Computed values

HSE06 on r2SCAN geometries predicts that an O atom (bonded to 2 In, 1 Ga and 1 Zn; 3.81 Å from the defect) at interstitial H (charge -1; as H on metal; nearest metals Zn at 1.6 Å, Ga at 1.8 Å, Ga at 2.7 Å, In at 3.1 Å and Ga at 3.3 Å) in amorphous InGaZnO4 (remark: such values missed their lab check; a learned potential made the glass; usually not the lowest form at this charge) has a quadrupole coupling C_Q of ¹⁷O of -3.57 MHz. a mean-field microkinetic model on optB88-vdW//rev-vdW-DF2 (worse than guessing on published processes) gives thermal ALD of IrSi on Si-terminated IrSi(011) (b < a < c setting) using sequential IrCl3, SiH4 and H2 pulses (doses: 10 Pa for 2 s then 100 Pa for 10 s then 100 Pa for 10 s, with 5 s purges) (remark: this model missed its lab check; growth from the precursor alone may be false; some by-products' volatility is assumed; saturation is unsure, as dense layers rebuild the surface; unlimited, CVD-like growth from an endless supply of gas, off the film's composition) a net Ir growth per cycle (400 °C) of 2100 atoms/nm² and a net Si growth per cycle (400 °C) of 3400 atoms/nm². ωB97M-V//ωB97X-D3(BJ) predicts that the gas-phase dissociative electron attachment e⁻ + B(vinyl)2 → B(vinyl)⁻ + C2H3 (remark: not checked against measurements) has a thermochemical threshold energy at 0 K of 3.41 eV. r²SCAN predicts that the asymmetric 52.2° Σ75 CSL boundary (3 $\bar{4}$ 0)/(2 $\bar{1}$1 10) decorated with carbon in NiAl (structure type CsCl) (lowest arrangement found, 3.25 solute atoms per nm²) (remark: not checked against measurements; the solute changed the boundary's structure) has a segregation energy from its most stable site in bulk NiAl (negative if bound) (mean per solute atom) of -1.95 eV. r2SCAN-D4//ωB97X-D3(BJ) predicts that the gas-phase reaction MoH2Cp2 + Si(OH)(OSiH3)3 → MoHCp2(OH) + SiH(OSiH3)3 (second reactant: a molecular model of a lone silanol; surface modeled: silica) (remark: not checked against measurements) has an activation enthalpy at 298 K (from separated reactants, singlet path) of 173.3 kJ/mol. r2SCAN on HSE06 geometries gives the C–vacancy pair (C$_{Si}$–V$_{Si}$) in Si (elemental silicon) (charge +1, spin 1/2, about C3v symmetry, nucleus: Si with 4 Si at 2.35 to 2.36 Å, 4.06 Å from the atom with the most spin, mean of 3 alike) (remark: sensitive to the k-mesh) a net spin on the atom (in its Voronoi cell) of 0.000 electrons. scalar-relativistic r2SCAN predicts that a neutral Mn atom interacting with a neutral Rb atom in vacuum (lowest electronic state found) has a highest occupied orbital energy (1.2 Å apart) of -3.72 eV, a highest occupied orbital energy (1.3 Å apart) of -3.32 eV, a highest occupied orbital energy (1.4 Å apart) of -3.65 eV, a highest occupied orbital energy (1.5 Å apart) of -3.08 eV, a highest occupied orbital energy (1.6 Å apart) of -2.93 eV and a highest occupied orbital energy (1.8 Å apart) of -3.03 eV. transition-state theory on RPBE with r2SCAN+rVV10's prefactor predicts that one Rh adatom at the A step of Cu(111), the step with a square microfacet (remark: the same calculation in r2SCAN+rVV10 missed its lab check on barriers; the adatom is metastable, as it's lower once it enters or rearranges the surface; the prefactor is assumed, and may be tenfold off) has a rate per path of descending the step by exchange (25 °C) of 5.2e+10 s⁻¹. ωB97M-V//ωB97X-D3(BJ) predicts that the gas-phase ligand exchange BCl3 + Si2H6 → BHCl2 + SiH3SiH2Cl (remark: not checked against measurements) has an activation enthalpy at 298 K (from separated reactants, singlet path) of 92.7 kJ/mol. r2SCAN-D4//ωB97X-D3(BJ) predicts that the gas-phase dissociative ionization e⁻ + HfCl3(OEt) → HfCl2(OEt) + Cl⁺ + 2 e⁻ (remark: not checked against measurements) has a thermochemical threshold energy at 0 K of 18.32 eV. r2SCAN + T-matrix and Boltzmann transport predicts that a vacancy on In's site in bixbyite In2O3 [Ia-3] (C2-symmetric In site, charge -3, no free-carrier scattering) (remark: this method missed its lab check on dopants that give free carriers; the defect's scattering is probably a little low; the change in the bonds probably reaches beyond the atoms calculated; rough, as it's largely extrapolated to long waves; a lower structure may have been missed; this charge state may not be the stable one) has a lattice thermal conductivity at 300 K (1e21 defects/cm³) of 5.09 W/(m K). r2SCAN+rVV10 predicts that isolated Zn atom on substrate-free 1H-MoS$_{2}$ single layer with two side-by-side through-thickness S divacancies (remark: not checked against measurements) has a barrier to pass through the sheet from where it lands of 1.80 eV. RPBE//r2SCAN+rVV10 gives the etch step *HfF5 + *O + HF(g) + H2O(g) → *HfF5-F + *O-H + H2O(g) (HF splitting its H-F bond over HfF5 and O, with H2O as the proton's relay) on amorphous HfO2 with 6.7 F per nm² (at a site where one Hf atom starts bonded to F at 1.89, F at 2.06, F at 2.09, F at 2.15, F at 2.16, O at 1.96 Å, 1.19 nm² cell) (remark: not checked against measurements; a better way to the gas may need less; one patch of a glass that a learned potential made; one site of one small amorphous model; the surface is metastable, as it has a lower form) a desorption energy of the gaseous product of 0.62 eV. HSE06 + Boltzmann transport with a constant mean free path gives YNb$_{6}$Sn$_{6}$ [P6/mmm] (r2SCAN structure) (remark: the same calculation in r2SCAN missed its lab check) an apparent carrier density from the size of the mean Hall coefficient at 295 K of 0.371 ×10²² cm⁻³ and a Hall mobility at 295 K per nm of mean free path of 3.41 cm²/(V s). HSE06 ΔSCF predicts that a Si atom (bonded to 4 Si at 2.34 to 2.37 Å; 1.5 Å into the Si from the interface) in a stack of SiO$_{2}$ on (111)-oriented Si (remark: atoms' shifts narrowly missed their lab check; one small model of the interface; the frozen core made Si's shifts 12% too large in test molecules) has a core-level Si 2p binding-energy shift (relative to the mean line inside the Si) of -0.21 eV. rev-vdW-DF2 gives solid Cu(hfac)2 (molecular crystal, space group P-1, 1 formula unit per primitive cell) (remark: this method missed its lab check on differences between like compounds; melting and decomposition are ignored; this method overstates metal-organics' vapor pressures, on average over tenfold; a very soft mode may overstate the entropy and pressure; this functional's sublimation energies depend on the pseudopotentials) a log10 of the vapor pressure in Pa (0 °C) of -1.3, a log10 of the vapor pressure in Pa (25 °C) of 0.4, a log10 of the vapor pressure in Pa (50 °C) of 1.8, a log10 of the vapor pressure in Pa (100 °C) of 4.1 and a sublimation temperature at a vapor pressure of 1 Torr of 329 K. r2SCAN+rVV10 predicts that a free-standing (011) slab of polar orthorhombic (Pca21) ZrO$_{2}$ with 4 cation layers (polar axis c, with 1 × (OH⁻ added on the positive face and H⁺ added on the negative face) per 38 Å² cell) (remark: not checked against measurements; sensitive to the arrangement of H) has a vacuum level at the polarization's positive face minus that at its negative face of 1.04 eV. rev-vdW-DF2 predicts that adsorbed SiH$_{2}$Cl on silicon-terminated MoSi$_{2}$(10$\bar{1}$1) (hexagonal polymorph) (remark: a pose with a barely broken bond is lower; some starts fell apart, so it may be short-lived) has a shortest bond from adsorbate Si to surface Mo of 2.58 Å, a shortest bond from adsorbate Si to surface Si of 2.73 Å, a shortest bond from adsorbate H to surface Mo of 1.79 Å, a longest Si-H bond length within the adsorbate of 1.82 Å and a Si-Cl bond length within the adsorbate of 2.17 Å. r²SCAN gives an N dangling bond with three Ga back bonds close to the interface of SiO$_{2}$ on (1$\bar{1}$00) GaN (0.8 Å into the GaN from interface 1, total charge 0, reaction: N• + H2 → N-H + H) (remark: one path at one site in one model; the products have a lower arrangement; not checked against measurements) an energy of the final state relative to the neutral dangling bond alone and H2 in the gas of -0.19 eV. HSE gives Cu substituting for Hf in HfZrO$_{4}$ (hafnium zirconate) [P2$_{1}$] (an ordered alloy, with the pure elements as reservoirs) (remark: a hybrid suits this metal reservoir poorly; not checked against measurements) a formation energy with Fermi level in mid gap of 9.07 eV, a most stable charge with Fermi level in mid gap of -2 e, a formation energy with Fermi level at valence band top (charge +3) of 9.54 eV, a formation energy with Fermi level at valence band top (charge +1) of 10.89 eV, a formation energy with Fermi level at valence band top (charge -1) of 13.41 eV and a formation energy with Fermi level at valence band top (charge -2) of 14.81 eV. transition-state theory on optB88-vdW//r2SCAN+rVV10 gives MoO2Cl2 adsorbed on a full inhibitor layer of (dimethylamino)trimethylsilane (bound by SiMe3(NMe2) + H* → SiC3H9* + C2H7N; 3.4 per nm²), less one molecule per cell, on amorphous TiO2 with 4.1 OH per nm² (1.46 nm² cell, gas at 10 Pa) (remark: not checked against measurements; one patch of a glass that a learned potential made; with estimated vibrations) a log10 of the equilibrium fractional coverage by the intact molecule, ignoring reactions (400 °C) of -8.3. HSE06 on r2SCAN+rVV10 geometries predicts that wurtzite AlN with 16.7% Zn and 16.7% Zr on the cation sublattice ((0001) film at -2% biaxial strain, one quasi-random Al32Zn8Zr8N48 cell) (remark: this method missed its lab check) has a calculated band gap (counting any defect levels) of 2.88 eV. r²SCAN predicts that SiGe (F-43m) with Tl on 3.12% of the Si sites (7.3×10²⁰ cm⁻³) (ordered alloy, periodic array of neutral dopants, at the undoped r2SCAN lattice, no spin-orbit coupling) (remark: not checked against measurements) has a Fermi level below the valence band edge (undoped host with as many holes in rigid bands) of 0.296 eV and a density of states at the Fermi level (undoped host with as many holes in rigid bands) of 4e+21 per eV per cm³. PBE0-D3(BJ) predicts that gaseous Rh(allyl)(chd) (chd: 1,3-cyclohexadiene) has a shortest Rh-C distance (centre to ligand) of 2.102 Å, a longest Rh-C distance (centre to ligand) of 2.172 Å, an intrinsic atomic orbital charge on the central Rh of 0.49 e and a Bader charge on the central Rh of 0.37 e. HSE06 (partly with r2SCAN force constants) + T-matrix and Boltzmann transport predicts that S on a lattice site in C (carbon) [Fd$\bar{3}$m] (charge +2, no free-carrier scattering) (remark: the same calculation in r2SCAN missed its lab check on dopants that give free carriers; from a small supercell, whose images affect the defect strongly) has a lattice thermal conductivity at 300 K (1e17 defects/cm³) of 2610 W/(m K), a lattice thermal conductivity at 300 K (1e18 defects/cm³) of 2520 W/(m K), a lattice thermal conductivity at 300 K (1e19 defects/cm³) of 2020 W/(m K), a lattice thermal conductivity at 300 K (1e20 defects/cm³) of 1090 W/(m K) and a lattice thermal conductivity at 300 K (1e21 defects/cm³) of 455 W/(m K). r2SCAN+rVV10 gives BCl$_{2}$ adsorbed on hydroxylated α-Al$_{2}$O$_{3}$(0001) with 15.3 × 10¹⁴ bridging OH per cm² (coverage 0.73 per nm², intact) (remark: not checked against measurements) an adsorption energy (negative if bound) of -1.73 eV. PBE0-D3(BJ)//ωB97X-D3(BJ) predicts that the SF$_{2}$⁺ + O + 2e⁻ channel in electron ionization of gaseous SOF$_{2}$ (remark: not checked against measurements) has a thermochemical threshold energy at 0 K of 15.40 eV. r2SCAN+rVV10//rev-vdW-DF2 predicts that SiCl$_{2}$I adsorbed on NiSi(111) exposing both Ni and Si atoms (remark: the same calculation in rev-vdW-DF2 missed its lab check) has a formation energy (against HCl(g), SiH4(g), HI(g) and H2(g)) of -3.82 eV. PBE0-D3(BJ)//ωB97X-D3(BJ) predicts that dissociative electron ionisation of an isolated Hf(OH)$_{3}$ molecule into Hf(OH)$_{2}$⁺, neutral OH and 2 outgoing electrons (remark: not checked against measurements) has a thermochemical threshold energy at 0 K of 11.85 eV. RPBE on rescaled rev-vdW-DF2 geometries gives subsurface Cl interstitial at the Si-terminated C54 TiSi$_{2}$(111) surface (axes a < b < c, 1.5 Cl atoms/nm², most stable site 2.15 to 4.3 Å deep) (remark: the same calculation in rev-vdW-DF2 missed its lab check on pure metals; the clean surface is partly reconstructed; metastable, as a structure with a displaced host atom lies over 1 eV lower) an absorption energy (Cl taken from gaseous HCl minus ½ H2, negative if exothermic) of 4.47 eV and an energy relative to Cl on the surface of 5.09 eV. GGA-PBEsol predicts that the ferroelectric orthorhombic phase of HfO$_{2}$ with 50% Zr on cation sites, the dopants filling neighbouring cation layers perpendicular to [100] one after another (stress-free, Hf16Zr16O64 cell, uniform polarization reversal through the tetragonal structure) (remark: not checked against measurements) has a switching barrier of 58.4 meV per formula unit, an energy of the reversed state relative to the start, with the dopants left in place of 0.0 meV per formula unit and a spontaneous polarization (half the charge switched along c) of 54.6 μC/cm². HSE predicts that Cu3Au-type Pt$_{3}$Sn (r2SCAN structure) (remark: the lattice has imaginary phonons at 295 K in one or more functionals) has a ballistic conductance per area (across the (001) plane) of 0.195 ×10¹⁵ S/m², a ballistic conductance per area (across the (110) plane) of 0.218 ×10¹⁵ S/m² and a ballistic conductance per area (across the (111) plane) of 0.220 ×10¹⁵ S/m².